InGaZnO4 (IGZO) [P2/m], gold incorporated on the gallium sublattice (Au(Ga)), Ga and Zn ordered in rows, charge -1, spin 1/2, about Cs symmetry, nucleus: In with 6 O at 2.15 to 2.22 Å, 3.64 Å from the atom with the most spin, mean of 2 alike
functional: hybrid DFT (HSE06)
remark: the isotropic part lacks core polarization
principal ¹¹⁵In hyperfine value (smallest in size): -3.14 MHz
principal ¹¹⁵In hyperfine value (middle in size): -4.87 MHz
principal ¹¹⁵In hyperfine value (largest in size): -4.95 MHz

bixbyite indium oxide [Ia-3], nitrogen incorporated on the oxygen sublattice adjacent to molybdenum incorporated on the indium sublattice (N(O)–Mo(In)), charge +1, spin 1/2, on the In site with 6 O at a mean 2.19 Å, about C1 symmetry, nucleus: In with 6 O at 2.17 to 2.25 Å, 3.44 Å from the atom with the most spin
functional: hybrid DFT (HSE06)
remark: the isotropic part lacks core polarization
principal ¹¹⁵In hyperfine value (smallest in size): 46.0 MHz
principal ¹¹⁵In hyperfine value (middle in size): 46.1 MHz
principal ¹¹⁵In hyperfine value (largest in size): 49.0 MHz